Compound  Symmetry  System  experimental value  Functional  Remark  Result
rocksalt sodium bromide  -  [001] axis strained uniaxially by +2%  -  WC  -  ΔE vs. the undeformed cell 1.199 meV atom⁻¹; σ_uniaxial (tensile > 0) 0.723 GPa
rocksalt strontium oxide  -  -0.5% (111) biaxial strain  -  GLLB-SC  doubtful  orientationally averaged effective hole mass (harmonic average) 1.329 m_e
alpha-GeTe  R3m  +3% biaxial strain in the (11-20) plane  -  RPBE  -  ΔE vs. the undeformed cell 7.963 meV atom⁻¹; mean in-plane stress σ∥ (positive = tensile) 1.363 GPa
sphalerite-type cadmium selenide  -  -  CdSe (P63mc): bulk modulus = 55 GPa  PBEsol  -  B0 52 GPa
RuRh  R-3m  -  -  PBEsol  -  D(E) averaged from about 0.2 eV below to about 0.2 eV above EF 0.986 states/eV per atom; average Fermi velocity 6.273 10⁵ m/s; direction-averaged Drude plasma frequency 9.324 eV; in-plane Drude plasma frequency 9.575 eV; unscreened plasma frequency along c 8.801 eV; bulk resistivity × MFP, directional mean 4.122 10⁻¹⁶ Ω m²
KNa2CuO2  I4mm  at p = 4 GPa  -  PBEsol  -  average volume per atom 15 A^3/atom
niccolite (nickel arsenide)  -  at p = 5 GPa  -  PBEsol  -  relative volume change -3.011 %
L21 ZrCu2Al  -  -  -  PBEsol  -  B0 141 GPa
zincblende germanium carbide  -  -  -  LDA  -  Voigt–Reuss–Hill shear modulus 158.3 GPa; aggregate Young's modulus Y (VRH) 373.7 GPa; highest phonon frequency at q = 0 for the cell used in the calculation 764.3 cm^-1; isotropic Poisson ratio (VRH) 0.181; longitudinal wave velocity of the polycrystalline aggregate 8.193 km/s; transverse acoustic velocity vT in polycrystalline form 5.115 km/s
AuPd2AgSn2  P-3m1  cell parameters taken from AuPd2InSn2  -  PBEsol  -  mean nearest-neighbour distance 2.808 Å; mean distance between the silver site and the 6 closest atoms 2.845 Å
C  Fd-3m  -  highest zone-centre phonon = 1332 cm⁻¹ (diamond, single crystal, T2g, Raman)  PBE  without LO-TO splitting  maximum zone-center phonon frequency (no LO-TO splitting) 1293 cm^-1
ScGaAl2N4  R3m  -  -  PBEsol  -  elastic tensor component C13 87.82 GPa; elastic tensor component C33 544.1 GPa; elastic tensor component C44 133.2 GPa; isotropic Poisson ratio (VRH) 0.229; longitudinal wave velocity of the polycrystalline aggregate 9.473 km/s; transverse acoustic velocity vT in polycrystalline form 5.618 km/s